Formula	Case	Method	Remark	log10 θ$_{mol}$,eq (fractional, non-reactive) at 250 °C
clean Ru(0001) surface	(cyclopentadienyl)tris(dimethylamido)hafnium adsorbed on a full inhibitor layer of butylphosphonic acid (bound by BuPO3H2 → PC4H10O3* + ½ H2; 5.7 per nm²), less one molecule per cell,, 1.57 nm² cell, gas at 10 Pa	transition-state theory on r²SCAN+rVV10	not checked against measurements; the reference layer relaxed to a lower form; with estimated vibrations	-10.0
amorphous Si$_{3}$N$_{4}$ with surface densities of 4.3 NH$_{2}$ and 4.3 NH per nm²	TiCl4 adsorbed on a full inhibitor layer of acetylacetone (enol) (bound by Hacac + NH2* → C5H7O2* + NH3; 3.4 per nm²), 1.16 nm² cell, gas at 10 Pa	transition-state theory on optB88-vdW//r²SCAN+rVV10	not checked against measurements; one patch of a glass that a learned potential made; the slab has a lower form; with estimated vibrations	-3.4
clean W(110) surface	bis(ethylcyclopentadienyl)ruthenium adsorbed on a full inhibitor layer of butylphosphonic acid (bound by BuPO3H2 → PC4H10O3* + ½ H2; 5.4 per nm²), 1.48 nm² cell, gas at 10 Pa	transition-state theory on r²SCAN+rVV10	not checked against measurements; with estimated vibrations	-9.5
α-cristobalite SiO$_{2}$(101) slab terminated with chlorine at 4.9 atoms/nm²	HfCl4 adsorbed, 1.63 nm² cell, gas at 10 Pa	transition-state theory on optB88-vdW//r²SCAN+rVV10	not checked against measurements	-8.8
amorphous HfO2 with 6.7 OH per nm²	tetrakis(dimethylamido)hafnium adsorbed on a full inhibitor layer of pivalic acid (bound by tBuCOOH + OH* → C5H9O2* + H2O; 3.3 per nm²), 1.19 nm² cell, gas at 10 Pa	transition-state theory on rev-vdW-DF2//r²SCAN+rVV10	not checked against measurements; one patch of a glass that a learned potential made; with estimated vibrations	-10.8
clean Mo(110) surface	(diisopropylamino)silane adsorbed on a full inhibitor layer of aniline (bound by aniline → C6H6N* + ½ H2; 2.6 per nm²), 1.54 nm² cell, gas at 10 Pa	transition-state theory on r²SCAN+rVV10	not checked against measurements; with estimated vibrations	-8.7